Simulation summary

Y2FeCo3B4 (C222), under uniaxial strain of +3.6% in the [001] direction
functional: PET-OMAD-S (machine-learned potential)
cell volume per atom: 11.7 Å^3/atom

Cu4Ag2GaSn (Amm2), under biaxial strain of -2% in the (010) plane
functional: DFT (r2SCAN)
D(E) averaged from about 0.2 eV below to about 0.2 eV above E_F: 0.258 states/eV per atom
elastic strain energy: 2.585 meV/atom
average in-plane stress (σ_xx + σ_yy)/2 (tensile > 0): -1.571 GPa

ThOs2B2 (Fddd)
functional: DFT (r2SCAN)
length of lattice vector a: 6.593 Å
lattice constant b: 9.075 Å
lattice parameter c: 10.13 Å
calculated density: 13.89 g/cm3
mean nearest-neighbour (NN) spacing: 2.251 Å
minimum distance from B to its nearest neighbors: 2.095 Å

Sn3SSe5 (P3m1), -4.5% axial strain along [0001] at fixed cross-section
functional: PBE+D3(BJ)
elastic strain energy: 6.708 meV/atom
uniaxial stress (tension positive): -1.913 GPa